{"formula": "CH3OH* dissociation to CH3O* + H* on CH2CHCH2/Ir(211) with 1.8 CH2CHCH2 species/nm²", "case": "1.09 nm² cell", "xc": "harmonic transition-state theory on RPBE//rev-vdW-DF2", "remark": "any barrier to entering the layer is left out", "common logarithm of the reaction probability per surface collision from the gas phase at 300 °C, layer blocking not included": -6.8}
{"formula": "supported Nb_6 cluster on bare β-phase Si3N4(0001)", "case": "unreacted with the surface", "xc": "HSE06+D3(BJ)//r2SCAN+rVV10", "remark": "the same calculation in r2SCAN+rVV10 missed its lab check; an atom lies within the surface; the surface is metastable, as it has a lower form; the flat form isn't level", "heaped or upright form energy, taken relative to the flat-lying form [eV]": -0.27}